HSE06 on r²SCAN geometries predicts that Si (Fd-3m) doped with 1.56 at.% substitutional Mg (7.7×10²⁰ cm⁻³) (non-SOC calculation, ordered array of neutral impurities, host at its undoped r2SCAN lattice constants) (remark: not checked against measurements; a negative gap means that bands overlap; its carriers are neither clearly free nor bound) has a calculated E$_g$ between filled and empty bands (doped supercell, sampled k-points) of -0.299 eV.
transition-state theory on RPBE with r²SCAN+rVV10's prefactor predicts that an Au adatom on Mo(211) (remark: the same calculation in r2SCAN+rVV10 missed its lab check on barriers) has an adatom hop rate per path along the easy diffusion direction at 25 °C of 5.3e+08 s⁻¹, an adatom hop rate per path along the easy diffusion direction at 100 °C of 2.3e+09 s⁻¹, an adatom hop rate per path along the easy diffusion direction at 250 °C of 1.3e+10 s⁻¹ and an adatom hop rate per path along the easy diffusion direction at 400 °C of 3.3e+10 s⁻¹.
r2SCAN gives an H atom (neighbours Zn at 1.68 Å (which has 3 O), In at 1.87 Å (4 O), Zn at 2.23 Å (4 O); nearest O at 2.57 and 2.62 Å) at interstitial H (charge -1; as H on metal; nearest metals Zn at 1.7 Å, In at 1.9 Å, Zn at 2.2 Å, Zn at 3.3 Å and In at 3.5 Å) in a-In–Ga–Zn–O with cation ratio In:Ga:Zn = 5:1:6 (remark: such values missed their lab check, which had only other elements; a learned potential made the glass; usually not the lowest form at this charge) a ²H QCC (C_Q) of 0.062 MHz and a η (EFG) of 0.37.
HSE06 on r²SCAN geometries predicts that an O atom (bonded to 3 In and 1 Ga; 3.97 Å from the defect) at interstitial H (charge -1; as a hydroxyl; nearest metals Ga at 2.3 Å, Zn at 2.6 Å, In at 2.7 Å, Ga at 2.7 Å and Ga at 3.0 Å) in a-In–Ga–Zn–O with cation ratio In:Ga:Zn = 3:2:1 (remark: such values missed their lab check; a learned potential made the glass; it may ionize in a larger cell; metals trap two of the electrons, and in HSE06 such forms are almost never as stable as charge +1) has a ¹⁷O quadrupolar coupling constant C_Q of 2.94 MHz.
r²SCAN molecular dynamics predicts that the recoil ejection of Hf from the surface of clean amorphous HfO$_2$ after addition of HCl at 2.5 nm⁻² (outward normal kick, Hf site with 5 Hf-O and 2 Hf-Cl bonds to the surface, 1.56 Å down from the uppermost atom, 1.19 nm² surface cell at 0 K) (remark: not checked against measurements; may be off, as the trajectory didn't conserve energy well; a learned potential made the glass) has an estimated outward translational kinetic energy of emitted HfClO(OH) far from the surface, given a recoil of 19.06 eV of 0.91 eV.
PBEsol gives the (331) surface of NTi (space group No. 225) (bulk-terminated steps on Ti-terminated (111) terraces, most stable edge termination in PBEsol at chemical potentials midway between the elemental limits, lowest-coordinated atom Ti (CN = 3), N excess of 0.67 per step period versus bulk plus terraces) (remark: not checked against measurements) a surface energy γ (chemical potentials midway between the pure elements' limits) of 3.22 J/m².
transition-state theory with Eckart tunneling on PW6B95-D3(BJ)//ωB97X-D3(BJ) gives the gas-phase formation of Cu(SiCl$_3$) and HI from CuI and SiHCl$_3$ by silylation (remark: not checked against measurements) a log10 of the high-pressure-limit rate constant (cm³ molecule⁻¹ s⁻¹) at 100 °C of -23.9, a log10 of the high-pressure-limit rate constant (cm³ molecule⁻¹ s⁻¹) at 200 °C of -21.6, a log10 of the high-pressure-limit rate constant (cm³ molecule⁻¹ s⁻¹) at 300 °C of -20.1 and a log10 of the high-pressure-limit rate constant (cm³ molecule⁻¹ s⁻¹) at 400 °C of -19.1.
PBEsol ΔSCF on r²SCAN+rVV10 geometries gives a surface N atom (bonded to 2 Si, and to Ga of the adsorbate; 0.2 Å below the adsorbate-free surface's top heavy atom) beside intact adsorbed GaEt3 on clean β-Si$_3$N$_4$(0001) slab (at a coverage of 0.67/nm²) (remark: its lab check passed, but had no case like this; the surface is metastable, as it has a lower form; partly dissociated, with a bond stretched by over 18%; at best metastable, as a reacted form is lower) a N 1s binding energy (referenced to the vacuum level of the adsorbate-free surface, calibrated to one measured line) of 403.15 eV and a N 1s chemical shift referenced to the substrate's own N 1s line of 0.34 eV.